First-principles data

Ta (Im-3m) (under (123)[-1-11] shear, all other stress components relaxed) was studied in DFT (r2SCAN), where its interatomic distance of the Ta-Ta neighbours stretched most by the load at 0% strain in shear equals 3.303 Å, its interatomic distance of the Ta-Ta neighbours stretched most by the load at 1.4% strain in shear equals 3.327 Å, its interatomic distance of the Ta-Ta neighbours stretched most by the load at 3.5% strain in shear equals 3.364 Å, its interatomic distance of the Ta-Ta neighbours stretched most by the load at 7% strain in shear equals 3.424 Å, its interatomic distance of the Ta-Ta neighbours stretched most by the load at 10.5% strain in shear equals 3.485 Å and its interatomic distance of the Ta-Ta neighbours stretched most by the load at 14% strain in shear equals 3.538 Å.